First-principles data

LAK on r²SCAN geometries gives an O atom (of a hydroxyl; neighbours Zn at 2.08 Å (which has 3 O), In at 2.15 Å (6 O), In at 2.43 Å (6 O); H at 0.968 Å; 0.97 Å from the defect) at interstitial H (charge -1; as a hydroxyl; nearest metals Zn at 2.5 Å, In at 2.6 Å, In at 2.7 Å, In at 2.7 Å and In at 2.7 Å) in amorphous InGaZnO4 (cooled at 3 K/ps) (remark: such values missed their lab check; a learned potential made the glass; metals trap two of the electrons, and in HSE06 such forms are almost never as stable as charge +1; includes a lasting rearrangement of the glass) a quadrupole coupling C_Q of ¹⁷O of -6.37 MHz and a field-gradient asymmetry η of 0.20. HSE06 on r²SCAN geometries gives an O atom (bonded to 3 In and 1 Zn; 3.76 Å from the defect) at interstitial H (charge -1; as H on metal; nearest metals Zn at 1.9 Å, Ga at 2.0 Å, In at 2.1 Å, In at 3.1 Å and In at 3.1 Å) in amorphous multicomponent oxide with In, Ga and Zn cations in a mole ratio of 10:1:1 (remark: such values missed their lab check; a learned potential made the glass; usually not the lowest form at this charge) a quadrupole coupling C_Q of ¹⁷O of -1.97 MHz. r²SCAN with semicore states gives an O atom (bonded to 1 Ga and 2 Zn at 1.79 to 1.93 Å) in amorphous In-Ga-Zn oxide (In:Ga:Zn = 1:3:6) (defect-free, quenched sample 5) (remark: such values missed their lab check; a learned potential made the glass) a quadrupole coupling C_Q of ¹⁷O of 5.27 MHz. r²SCAN predicts that an O atom (bonded to 2 Ga and 2 Zn; to 2 Ga and 1 Zn without the defect; 3.29 Å from the defect) at an O vacancy (charge +2; the missing O was bonded to 1 Ga and 2 Zn; nearest metals Ga at 2.2 Å, Zn at 2.4 Å, Zn at 2.6 Å, Ga at 3.2 Å and Ga at 3.5 Å) in amorphous multicomponent oxide with In, Ga and Zn cations in a mole ratio of 1:4:1 (remark: such values missed their lab check; a learned potential made the glass; includes a lasting rearrangement of the glass; the sign means little, as η is near 1) has a quadrupole coupling C_Q of ¹⁷O of -3.90 MHz and a field-gradient asymmetry η of 0.94. HSE06 on r²SCAN geometries gives an O atom (bonded to 2 In and 2 Zn; 3.90 Å from the defect) at interstitial H (charge +1; as a hydroxyl; nearest metals Zn at 2.4 Å, Zn at 2.4 Å, Zn at 2.5 Å, In at 2.7 Å and Zn at 2.7 Å) in non-crystalline In-Zn oxide of metal composition In:Zn = 1:5 (remark: such values missed their lab check; a learned potential made the glass) a quadrupole coupling C_Q of ¹⁷O of 4.93 MHz. LAK on r²SCAN geometries gives an O atom (bonded to 1 In, 1 Ga and 1 Zn at 1.81 to 2.09 Å) in amorphous multicomponent oxide with In, Ga and Zn cations in a mole ratio of 2:1:3 (quenched, defect-free, sample ID 5) (remark: such values missed their lab check; a learned potential made the glass) a quadrupole coupling C_Q of ¹⁷O of 3.89 MHz. LAK on r²SCAN geometries predicts that an O atom (bonded to 2 Ga and 1 Zn; 2.89 Å from the defect) at an O vacancy holding two H (charge +2; as one H on metal and a hydroxyl; the missing O was bonded to 3 Ga; nearest metals Ga at 1.9 Å, Ga at 2.0 Å, Ga at 2.1 Å, Zn at 3.0 Å and Ga at 3.1 Å) in amorphous Ga-Zn oxide (Ga:Zn = 5:1) (remark: such values missed their lab check; a learned potential made the glass) has a quadrupole coupling C_Q of ¹⁷O of 6.06 MHz. LAK on r²SCAN geometries gives an O atom (bonded to 3 In; to 3 In and 1 Ga without the defect; 2.78 Å from the defect) at an O vacancy (charge +2; the missing O was bonded to 1 In and 2 Ga; nearest metals Ga at 1.9 Å, In at 2.0 Å, Ga at 2.2 Å, In at 2.9 Å and Ga at 3.6 Å) in amorphous multicomponent oxide with In, Ga and Zn cations in a mole ratio of 2:3:1 (remark: such values missed their lab check; a learned potential made the glass; includes a lasting rearrangement of the glass) a quadrupole coupling C_Q of ¹⁷O of 3.39 MHz. LAK on r²SCAN geometries gives an O atom (bonded to 2 In and 1 Zn at 1.91 to 2.12 Å) in amorphous multicomponent oxide with In, Ga and Zn cations in a mole ratio of 5:1:6 (quenched, defect-free, sample ID 7) (remark: such values missed their lab check; a learned potential made the glass) a quadrupole coupling C_Q of ¹⁷O of 4.95 MHz. LAK on r²SCAN geometries gives an O atom (bonded to 3 Ga at 1.88 to 2.18 Å) in non-crystalline In-Ga oxide of metal composition In:Ga = 1:5 (quenched, defect-free, sample ID 4) (remark: such values missed their lab check; a learned potential made the glass) a quadrupole coupling C_Q of ¹⁷O of 3.95 MHz. LAK on r²SCAN geometries gives an O atom (bonded to 1 In and 3 Zn; to 1 In and 4 Zn without the defect; 3.22 Å from the defect) at an O vacancy with one H 3.9 Å away (charge -1; as H on metal; the missing O was bonded to 1 In and 3 Zn; the metals nearest to the vacant site are Zn at 1.5 Å, Zn at 1.7 Å, Zn at 1.8 Å, Zn at 2.6 Å and Zn at 2.9 Å) in non-crystalline In-Zn oxide of metal composition In:Zn = 1:3 (remark: such values missed their lab check; a learned potential made the glass; metals trap two of the electrons, and in HSE06 such forms are almost never as stable as charge +1) a quadrupole coupling C_Q of ¹⁷O of -3.28 MHz. r²SCAN gives an O atom (bonded to 3 In; to 4 In without the defect; 3.24 Å from the defect) at an O vacancy with one H 3.6 Å away (charge -1; as H on metal; the missing O was bonded to 3 In and 1 Ga; the metals nearest to the vacant site are Ga at 1.3 Å, In at 1.7 Å, In at 2.6 Å, In at 2.6 Å and In at 3.7 Å) in non-crystalline In-Ga oxide of metal composition In:Ga = 3:1 (remark: such values missed their lab check; a learned potential made the glass; metals trap two of the electrons, and in HSE06 such forms are almost never as stable as charge +1) a quadrupole coupling C_Q of ¹⁷O of 5.42 MHz and a field-gradient asymmetry η of 0.63. LAK on r²SCAN geometries predicts that an O atom (bonded to 1 In and 2 Ga at 1.84 to 2.12 Å) in non-crystalline In-Ga oxide of metal composition In:Ga = 1:2 (quenched, defect-free, sample ID 5) (remark: such values missed their lab check; a learned potential made the glass) has a quadrupole coupling C_Q of ¹⁷O of 4.66 MHz. r²SCAN gives an O atom (bonded to 2 In and 1 Ga; 3.06 Å from the defect) at an O vacancy (charge 0; the missing O was bonded to 1 In and 2 Ga; nearest metals In at 1.3 Å, Ga at 1.6 Å, In at 3.5 Å, Ga at 3.5 Å and Ga at 3.5 Å) in non-crystalline In-Ga oxide of metal composition In:Ga = 1:1 (remark: such values missed their lab check; a learned potential made the glass; includes a lasting rearrangement of the glass) a quadrupole coupling C_Q of ¹⁷O of 6.09 MHz and a field-gradient asymmetry η of 0.24. HSE06 on r²SCAN geometries predicts that an O atom (bonded to 1 In and 3 Zn; 3.01 Å from the defect) at interstitial H (charge -1; as H on metal; nearest metals Zn at 1.6 Å, Zn at 1.7 Å, In at 2.9 Å, In at 2.9 Å and Zn at 3.0 Å) in amorphous multicomponent oxide with In, Ga and Zn cations in a mole ratio of 1:1:4 (remark: such values missed their lab check; a learned potential made the glass; usually not the lowest form at this charge) has a quadrupole coupling C_Q of ¹⁷O of -2.19 MHz. LAK on r²SCAN geometries predicts that an O atom (neighbours In at 2.06 Å (which has 4 O), In at 2.09 Å (5 O), In at 2.10 Å (6 O); 2.94 Å from the defect) at an O vacancy with one H 2.6 Å away (charge -1; as H on metal; the missing O was bonded to 4 In; the metals nearest to the vacant site are In at 1.8 Å, In at 2.1 Å, In at 2.3 Å, In at 3.0 Å and In at 3.9 Å) in amorphous-phase In<sub>2</sub>O<sub>3</sub> (remark: such values missed their lab check; a learned potential made the glass; it may ionize in a larger cell; metals trap two of the electrons, and in HSE06 such forms are almost never as stable as charge +1; the sign means little, as η is near 1) has a quadrupole coupling C_Q of ¹⁷O of -4.14 MHz and a field-gradient asymmetry η of 0.99. LAK on r²SCAN geometries gives an O atom (bonded to 1 Ga and 3 Zn; 3.03 Å from the defect) at an O vacancy (charge +2; the missing O was bonded to 2 Ga and 1 Zn; nearest metals Zn at 1.8 Å, Ga at 2.0 Å, Ga at 2.4 Å, Ga at 3.0 Å and Zn at 3.2 Å) in amorphous Ga-Zn oxide (Ga:Zn = 1:1) (remark: such values missed their lab check; a learned potential made the glass) a quadrupole coupling C_Q of ¹⁷O of 3.66 MHz. LAK on r²SCAN geometries predicts that an O atom (bonded to 2 In, 1 Ga and 1 Zn; 2.89 Å from the defect) at an O vacancy holding one H (charge -1; as H on metal; the missing O was bonded to 3 In and 1 Zn; nearest metals In at 1.8 Å, In at 2.1 Å, Zn at 2.2 Å, In at 2.3 Å and Ga at 3.2 Å) in amorphous In-Ga-Zn oxide (In:Ga:Zn = 2:1:1) (remark: such values missed their lab check; a learned potential made the glass; it may ionize in a larger cell; metals trap two of the electrons, and in HSE06 such forms are almost never as stable as charge +1) has a quadrupole coupling C_Q of ¹⁷O of 2.74 MHz. r²SCAN gives an O atom (bonded to 1 In, 1 Ga and 2 Zn; to 1 Ga and 2 Zn without the defect; 2.85 Å from the defect) at an O vacancy holding one H (charge -1; as H on metal; the missing O was bonded to 1 In, 1 Ga and 1 Zn; nearest metals In at 1.7 Å, Ga at 1.8 Å, Ga at 2.7 Å, Ga at 3.1 Å and In at 3.7 Å) in amorphous multicomponent oxide with In, Ga and Zn cations in a mole ratio of 3:2:1 (remark: such values missed their lab check; a learned potential made the glass; metals trap two of the electrons, and in HSE06 such forms are almost never as stable as charge +1; includes a lasting rearrangement of the glass) a quadrupole coupling C_Q of ¹⁷O of -1.36 MHz and a field-gradient asymmetry η of 0.22. LAK on r²SCAN geometries gives an O atom (bonded to 1 In and 2 Ga; 2.30 Å from the defect) at interstitial H (charge -1; as a hydroxyl; nearest metals Ga at 2.4 Å, In at 2.5 Å, In at 2.6 Å, Ga at 2.9 Å and In at 3.1 Å) in amorphous multicomponent oxide with In, Ga and Zn cations in a mole ratio of 3:1:1 (remark: such values missed their lab check; a learned potential made the glass; it may ionize in a larger cell; metals trap two of the electrons, and in HSE06 such forms are almost never as stable as charge +1; includes a lasting rearrangement of the glass) a quadrupole coupling C_Q of ¹⁷O of 5.84 MHz. LAK on r²SCAN geometries predicts that an O atom (bonded to 1 In and 3 Zn; 2.95 Å from the defect) at an O vacancy (charge +2; the missing O was bonded to 1 In and 3 Zn; nearest metals Zn at 1.8 Å, In at 2.5 Å, Zn at 2.5 Å, Zn at 2.6 Å and In at 3.3 Å) in non-crystalline In-Zn oxide of metal composition In:Zn = 1:2 (remark: such values missed their lab check; a learned potential made the glass; includes a lasting rearrangement of the glass; the sign means little, as η is near 1) has a quadrupole coupling C_Q of ¹⁷O of -1.89 MHz. LAK on r²SCAN geometries gives an O atom (bonded to 1 Ga and 2 Zn; 2.35 Å from the defect) at an O vacancy holding two H (charge +2; as one H on metal and a hydroxyl; the missing O was bonded to 1 Ga and 2 Zn; nearest metals Ga at 1.9 Å, Zn at 2.0 Å, Zn at 2.5 Å, Ga at 3.3 Å and Zn at 3.4 Å) in amorphous multicomponent oxide with In, Ga and Zn cations in a mole ratio of 1:1:2 (remark: such values missed their lab check; a learned potential made the glass) a quadrupole coupling C_Q of ¹⁷O of 4.07 MHz. HSE06 on r²SCAN geometries predicts that an O atom (bonded to 3 Ga; 2.99 Å from the defect) at an O vacancy holding one H (charge +1; as H on metal; the missing O was bonded to 2 Ga and 1 Zn; nearest metals Ga at 1.7 Å, Zn at 3.0 Å, Ga at 3.0 Å, Ga at 3.2 Å and Ga at 3.5 Å) in non-crystalline Ga-Zn oxide of metal composition Ga:Zn = 2:1 (remark: such values missed their lab check; a learned potential made the glass; includes a lasting rearrangement of the glass) has a quadrupole coupling C_Q of ¹⁷O of 4.28 MHz. r²SCAN gives an O atom (bonded to 1 In, 2 Ga and 1 Zn; 2.97 Å from the defect) at an O vacancy (charge +2; the missing O was bonded to 1 In, 1 Ga and 1 Zn; nearest metals Zn at 2.4 Å, Ga at 2.8 Å, In at 2.9 Å, Ga at 3.1 Å and Ga at 3.2 Å) in amorphous multicomponent oxide with In, Ga and Zn cations in a mole ratio of 1:2:1 (remark: such values missed their lab check; a learned potential made the glass; the sign means little, as η is near 1) a quadrupole coupling C_Q of ¹⁷O of -2.56 MHz and a field-gradient asymmetry η of 0.96.